Calculations on an O atom (bonded to 1 In and 2 Ga; 3.01 Å from the defect) at interstitial H (charge +1; as a hydroxyl; nearest metals Ga at 2.4 Å, Ga at 2.5 Å, In at 2.6 Å, Ga at 2.9 Å and In at 3.3 Å) in a-InGaO (In:Ga = 1:2) with DFT (r2SCAN) (remark: not checked against measurements; a learned potential made the glass; includes a lasting rearrangement of the glass; without the cell's charged background, about 0.2 eV higher per unit of positive charge; with the core hole its sign may differ) yield an initial-state O 1s binding energy relative to the average for oxygen in the defect-free film of 0.23 eV and an O 1s binding energy shift in the initial-state approximation, relative to the same atom without the defect of -0.11 eV.

Calculations on a calcium–vacancy defect pair (CaGa–VGa) in wurtzite GaN (overall spin moment 1 μB when the defect charge is -1, 2 μB when it is -2, metastable arrangement when it is -2) with r²SCAN + one-dimensional multiphonon theory with HSE06 coupling (remark: one charge is never the lowest (negative U); the pair isn't bound at some charges; one charge would lose its carrier to a band; such values missed their lab check badly, and real capture can be far faster) yield a direct non-radiative multiphonon capture cross-section for electrons at 300 K, defect initially in charge state -1 of 2.8e-20 cm².

With r²SCAN+rVV10, we obtain for the polar orthorhombic Pca21 phase of ZrO$_2$ codoped with nitrogen on 1.56% and hydrogen on 1.56% of the anion sites (fully relaxed Zr$_{32}$O$_{62}$NH supercell, single-domain, x_1 along the long axis and x_3 along P, with P referenced to fluorite) (remark: not checked against measurements) a d33 of -2.1 pm/V, a d31 of -2.2 pm/V, a d32 of -3.2 pm/V, a d15 of -2.7 pm/V, a d24 of 8.0 pm/V and a film piezoelectric modulus d33,f under substrate clamping, along c of -3.81 pm/V.

With DFT (r2SCAN), we obtain for an O vacancy near the interface of SiO2 on the polar faces of Al0.25Ga0.75N (1.4 Å into the amorphous SiO2 from interface 2, the N face, (000-1), of Al0.25Ga0.75N against SiO2, at a site bonded to 2 Si) (remark: one site in one model; a metastable level in HSE06; not converged with the cell's size; the same calculation in HSE06 missed its lab check) a Fermi level position above the Al$_{0.25}$Ga$_{0.75}$N VBM where the stable charge state changes between +2 and +1 of 1.94 eV.

With r²SCAN+rVV10, we obtain for a surface Zn atom (bonded to 4 O; 2.6 Å below the adsorbate-free surface's top heavy atom) beside the adsorbed product of the step O-GaEt2* + H2O → O-GaEt(OH)* + C2H6 (earlier: GaEt3 binds at O-H and loses Et as C2H6) on a-InGaZnO$_4$ with OH coverage of 6.9 nm⁻² (surface coverage 0.86 nm⁻²) (remark: one small patch, and a learned potential made the glass; the surface is metastable, as it has a lower form; the product may have lower forms) a Zn-O bond length (min) of 1.90 Å and a longest Zn–O bond of 2.01 Å.

With PBEsol on HSE06 geometries, we obtain for a carbon–niobium defect pair (CO–NbZr) in monoclinic ZrO$_2$ (space group P2$_1$/c, monoclinic) (charge 0, spin 1/2, on the O site with 4 Zr at a mean 2.21 Å, about C1 symmetry, nucleus: Zr with 6 O at 2.04 to 2.32 Å and 1 C at 2.27 Å, 2.27 Å from the atom with the most spin) (remark: hardly checked against measurements for such a metal; this charge is never the stable one; the isotropic part is numerically unsure by about 3 MHz; the isotropic part lacks core polarization) an isotropic component of the ⁹¹Zr hyperfine tensor of -21.2 MHz.

Calculations on a surface Hf atom (bonded to 5 O, and to F of the adsorbate; 0.9 Å below the adsorbate-free surface's top heavy atom) beside intact adsorbed CHF3 on bare monoclinic HfO2(001) (coverage 0.95 per nm²) with HSE06 ΔSCF on r²SCAN+rVV10 geometries (remark: its lab check passed, but had no case like this; the surface is metastable, as it has a lower form; a bond of the surface opens; less sure for a transition metal in a compound) yield a XPS chemical shift of Hf 4f7/2 from the substrate component of -0.09 eV.

With harmonic transition-state theory on optB88-vdW//rev-vdW-DF2, we obtain for the reaction CH3CH2CH2CH* → CH3CH2CH2C* + H* on Pt(111) (remark: the same calculation in rev-vdW-DF2 missed its lab check on barriers) a log10(k$_f$/s⁻¹) at 200 °C of 10.5, a log10(k$_f$/s⁻¹) at 300 °C of 10.8, a log10(k$_f$/s⁻¹) at 400 °C of 11.1 and a log10 of the reverse reaction rate per site in s⁻¹ at unit coverages and 300 °C of 3.8.

With LAK on r²SCAN geometries, we obtain for a Zn atom (bonded to 4 O; 3.39 Å from the defect) at interstitial H (charge -1; as a hydroxyl; nearest metals Zn at 2.5 Å, Zn at 2.5 Å, Zn at 2.6 Å, Zn at 2.6 Å and Zn at 2.9 Å) in a-GaZnO (Ga:Zn = 1:5) (remark: such values missed their lab check; a learned potential made the glass; it may ionize in a larger cell; metals trap two of the electrons, and in HSE06 such forms are almost never as stable as charge +1; includes a lasting rearrangement of the glass) a zinc-67 quadrupolar coupling C_Q of 19.0 MHz.

Calculations on the CO adsorbate on the silicon-terminated (10$\bar{1}$2) face of NbSi$_2$ already covered by 13.7 additional silicon atoms per square nanometer (simulation cell of 1.53 nm² in the surface plane) with r²SCAN+rVV10//rev-vdW-DF2 (remark: the same calculation in rev-vdW-DF2 missed its lab check on clean surfaces; the surface itself rearranges; the layer has a lower arrangement that the search missed) yield a surface binding energy of the adsorbate, E$_b$ (negative if bound) of -1.42 eV and a change in adsorption energy relative to the clean surface (positive = weaker binding) of 0.04 eV.

Calculations on vacancy-assisted antimony migration in HfN (space group Fm$\bar{3}$m, cubic) (on the N sublattice, in a pair with one N vacancy) with PBEsol on r²SCAN geometries (remark: not checked against measurements) yield a solute–vacancy binding enthalpy at 0 K (positive when the pair is bound) of 0.33 eV.

With DFT (r2SCAN), we obtain for diffusion of the interstitial B along the coincidence interface of Al-terminated θ-CuAl2(001) with O-terminated α-quartz SiO2(0001) (3:5 surface unit cells, twist angle 15°, in-plane strain in SiO$_2$ of 3.5% and -0.4%) (remark: this method missed its lab check; an idealized interface; some host atoms leave their sites in the lowest form) a ΔE$_{seg}$ (reference: same defect in bulk CuAl$_2$, negative = segregation favored) of -0.96 eV.

Calculations on HF-induced Si–O bond scission in Si(CH$_3$)(OH)$_2$–OSiH$_3$ (low-k OSG cluster model) in water (4 added explicit waters, c(etchant) = 1 mol/L, along the associative path) with ωB97M-V/SMD//B3LYP-D4 (remark: this method missed its lab check; the change with temperature is unreliable) yield a maximum Gibbs energy rise from the reactants or any minimum to a later transition state at 80 °C of 78.0 kJ mol⁻¹ and a log₁₀(k$_{TST}$/s⁻¹) per bond (80 °C, [etchant] = 1 M) of 1.3.

With r²SCAN ΔSCF on r²SCAN+rVV10 geometries, we obtain for an N atom (bonded to 2 C and Zr; one of 3 alike) of intact adsorbed Zr(NEtMe)4 on a-Al$_2$O$_3$ with OH coverage of 7.2 nm⁻² (surface coverage 0.45 nm⁻²) (remark: not checked against measurements; one small patch, and a learned potential made the glass; the surface is metastable, as it has a lower form; at best metastable, as a reacted form is lower; a bond of the surface opens) a N 1s binding energy shift relative to N bonded to 2 C and Zr in gas-phase TEMAZ of 0.26 eV, an initial-state part of the N 1s shift (relative to N bonded to 2 C and Zr in gaseous Zr(NEtMe)4) of 0.86 eV and a final-state (screening) part of the N 1s shift (relative to N bonded to 2 C and Zr in gaseous Zr(NEtMe)4) of -0.60 eV.

With optB88-vdW//rev-vdW-DF2, we obtain for the reaction cyclo[CH(Si)CHCHCHCH]* → (Cp)* + Si* on Si-terminated HfSi(210) (axes b < c < a) (remark: the same calculation in rev-vdW-DF2 missed its lab check; the barrier may be too low, as DFT didn't follow the whole path) a reaction barrier measured from the adsorbed reactant of 0.25 eV.

Calculations on the reaction Rh(MeCp)(chd)* → Rh(chd)* + (MeCp)* on Rh(111) precovered with 7.6 CO per nm² (1.57 nm² cell, chd: 1,3-cyclohexadiene) with harmonic transition-state theory on optB88-vdW//rev-vdW-DF2 (remark: the same calculation in rev-vdW-DF2 missed its lab check on clean surfaces' barriers; any barrier to entering the layer is left out; the saddle is mainly another motion than the bond's breaking; may be too fast, as any rise to the separated fragments isn't counted) yield a common logarithm of the reaction probability per surface collision from the gas phase at 300 °C, layer blocking not included of 0.0.

With rev-vdW-DF2, we obtain for the reaction SiN(CH3)2* + H* → HN(CH3)2* + Si* on Sc/Si-terminated ScSi(010) (axes c < a < b) (remark: not checked against measurements) a reaction energy with each species adsorbed separately of -0.07 eV.

Calculations on the tetragonal P42/nmc phase of ZrO$_2$ with selenium on 1.56% of the anion sites (relaxed lattice, Zr$_{32}$O$_{63}$Se simulation cell) with HSE06 on r²SCAN+rVV10 geometries (remark: not checked against measurements) yield a theoretical band gap (counting any defect levels) of 4.52 eV.

With DFT (r2SCAN), we obtain for a Ga atom (bonded to 4 O; 2.46 Å from the defect) at an O vacancy (charge +2; the missing O was bonded to 1 Ga and 3 Zn; nearest metals Zn at 2.0 Å, Zn at 2.1 Å, Zn at 2.1 Å, Ga at 2.5 Å and Zn at 3.2 Å) in non-crystalline In–Ga–Zn oxide with [In]:[Ga]:[Zn] = 1:3:6 (remark: not checked against measurements; a learned potential made the glass; without the cell's charged background, about 0.2 eV higher per unit of positive charge; with the core hole its sign may differ) an initial-state Ga 1s binding energy relative to the average for gallium in the defect-free film of 0.24 eV and a Ga 1s binding energy shift in the initial-state approximation, relative to the same atom without the defect of 0.35 eV.

Calculations on a suspended (110)-oriented film, 1.27 nm in thickness, of TiAl (space group P4/mmm, tetragonal) (Miller indices of the four-atom cell, 9-layer slab, Al-terminated on both sides, 300 K, transport along [001]) with RPBE on rescaled r²SCAN geometries (remark: not checked against measurements; a lower magnetic state may have been missed) yield a ballistic conductance per unit width G/W of 8.53 G₀/nm, a ballistic electrical conductance divided by cross-section area of 0.516 ×10¹⁵ S/m², a ballistic G/A as a fraction of the bulk value of 0.721 and a fraction of bulk conductivity at the same constant scattering time of 0.596.

With r²SCAN+rVV10, we obtain for the band of the W-F stretch of F bonded to Ru and W (mixed with the skeletal bend at W bonded to five F and three Ru; the lower in wavenumber of 2 such; one mode per cell) at the reacting site before the step WF5* → WF4* + F* (earlier: WF6 dissociates at its bond to F) on pristine Ru(0001) (lateral cell size 1.0 nm²) (remark: not checked against measurements) an IR band intensity per simulation cell (electric field along the surface normal) of 0.1 km/mol.

Calculations on the reaction H* + H* → H2(g) (recombinative desorption) at two bonded surface atoms (Al-H and As-H) on (110) surface of AlAs, otherwise clean (periodic cell with a 1.36 nm² cross section) with transition-state theory on rev-vdW-DF2//r²SCAN+rVV10 (remark: r2SCAN+rVV10 missed its lab check on barriers; a higher saddle may lie on the way) yield a log₁₀(k/s⁻¹) for barrier crossing at 400 °C of 5.1, a log₁₀(k/s⁻¹) for barrier crossing at 550 °C of 6.6 and a log₁₀(k/s⁻¹) for barrier crossing at 700 °C of 7.6.

Calculations on Mo on W's site next to interstitial H in 2H-WS2 (space group P63/mmc) (2H polytype, at the measured lattice, charge +1, Cs symmetry, local vibrational mode: the 2nd highest of 5) with DFT (r2SCAN) yield a fractional contribution of the defect's hydrogen atom to the kinetic energy of the mode of 1 and an angle of the mode eigenvector to the crystallographic c axis at the defect's hydrogen atom of 90 degrees.

With RPBE, we obtain for an individual Au atom on the (211) surface of Mo (remark: the same calculation in r2SCAN+rVV10 missed its lab check on barriers) a hopping barrier along the easiest diffusion direction of 0.190 eV.

Calculations on gaseous MgH(OH) (name: hydrido(hydroxo)magnesium) with G0W0@ωB97X-D3(BJ)//ωB97X-D3(BJ) (remark: not checked against measurements) yield a vertical ionization energy from occupied level 2 (counted from the HOMO, degenerate levels as one) of 11.0 eV, a vertical ionization energy from occupied level 3 (counted from the HOMO, degenerate levels as one) of 16.2 eV and a vertical ionization energy from occupied level 4 (counted from the HOMO, degenerate levels as one) of 29.3 eV.

With DFT (r2SCAN), we obtain for a near-interface C dangling bond (three C–Si back bonds) in polar-face 4H-SiC/SiO$_2$ after O addition (at a depth of 1.0 Å in 4H-SiC, measured from interface 2 between its C face (000$\bar{1}$) and SiO$_2$) (remark: one site in one model; the site was built around H, so may be tight; a lower structure may be missing; the passivant also bonds to other atoms; not checked against measurements) an energy released on binding a free O atom, with the defect in charge state -1 both before and after of 3.89 eV and an energy released on binding a free O atom with the Fermi level at the bottom of the 4H-SiC conduction band of 3.89 eV.

With r²SCAN ΔSCF on r²SCAN+rVV10 geometries, we obtain for an O atom (in O3Ru; bonded to Ru, and to P and In of the surface) of reacted RuO4 (split into O3Ru (on In and P) and O (on In and P)) on bare InP(110) (coverage 0.68 per nm²) (remark: its lab check passed, but had no case like this; other products may be lower) an E$_B$(O 1s) (adsorbate-free surface E$_{vac}$ = 0, calibrated to one experimental line) of 536.57 eV.

Calculations on C_O with added H near the a-Al$_2$O$_3$/a-In$_3$GaZn$_2$O$_8$ interface (a-In$_3$GaZn$_2$O$_8$ side of interface 1, d = 5.3 Å) with HISS (remark: one site in one model; includes a wider rearrangement of the stack; the passivant doesn't stay bonded at the defect; an unsure charge correction; its depth differs with its charge; not checked against measurements) yield an energy released on binding a free H atom, with the defect in charge state +5 both before and after of 6.10 eV.

Calculations on the removal of one surface atom as Pd(g) on bare Pd(111) following oxygen adsorption, 3.8 × 10¹⁴ cm⁻² O added (lateral cell area of 0.79 nm²) with RPBE//r²SCAN+rVV10 (remark: not checked against measurements; an upper bound; its electronic state is in doubt; r2SCAN+rVV10's magnetism here may be an artefact) yield a removal energy at the easiest site found, with any ligands taken from the surface of 3.91 eV.

Calculations on Sb_4 cluster on the clean W-terminated WC(0001) surface (lowest-energy geometry found, no chemical reaction with the support) with r²SCAN+rVV10 (remark: this method missed its lab check; a larger cell may hold a lower, longer shape) yield an energy released per atom when isolated adatoms aggregate into the cluster (positive if exothermic) of 0.06 eV, an E$_{detach}$ (one atom to an isolated adatom) of 0.07 eV, an energy released per atom on forming the adsorbed cluster from free gas-phase atoms (positive if exothermic) of 4.69 eV and an energy required to break up into separate 2- and 2-atom clusters on the surface of 0.38 eV.

With r²SCAN + harmonic transition-state theory, we obtain for sulfur interstitial migration in Ni$_2$Al$_3$ (space group P$\bar{3}$m1, trigonal) (S replacing Ni at rest, the Ni atom expelled, D along [001] (slowest direction)) (remark: not checked against measurements; the lowest interstitial has a host atom off its site, which may take a high barrier to reach; in the undisturbed crystal it would dissolve less, bind to vacancies more strongly and perhaps move faster; one saddle of the network is mostly a move of host atoms, with an assumed prefactor; reaching this path from the most stable site may cost more) a log₁₀[D(100 °C)/(m² s⁻¹)] of -45.1, a log₁₀[D(400 °C)/(m² s⁻¹)] of -27.7, a log₁₀[D(800 °C)/(m² s⁻¹)] of -19.6, an apparent activation energy of the diffusion coefficient at 400 °C of 2.89 eV and a base-10 logarithm of the Arrhenius prefactor for diffusion in m²/s at 400 °C of -6.1.

Calculations on the aqueous-phase conversion of [Ge(C$_2$H$_4$NO$_2$)(OH)$_4$]⁻ to [Ge(C$_2$H$_4$NO$_2$)$_2$(OH)$_3$]⁻ by C$_2$H$_5$NO$_2$ with release of H$_2$O (ligand, in any protonation state: glycinate) with PBE0-D3(BJ)/SMD//B3LYP-D4 with 12 explicit outer waters (remark: not checked against measurements, and ωB97M-V/SMD's mean absolute error on binding constants is 2.5 log units) yield a log K at 25 °C of -3.1.